| formula | symmetry | functional | remark | result |
|---|---|---|---|---|
| Rb4Bi2Si2O7(CO3)2 | C2 | r2SCAN+rVV10 | - | splitting between the lowest and next conduction bands at the conduction band minimum 0.35 eV; minimum VB1–VB2 splitting over states near the VBM 0.06 eV; m_h* along the lightest direction 2.29 m0; splitting between the spin-up and spin-down valence band maxima 0.00 eV; separation ΔE between the top valence band and the next lower band at the hole band edge 0.07 eV |
| La23GdCu7AuO48 | P1 | r2SCAN+U | the magnetic order is undecided | largest local moment 6.83 Bohr magnetons; saturation magnetization 0.07 T; energetic preference for ferromagnetism over the lowest-lying alternative ordering 0.0 meV per magnetic atom |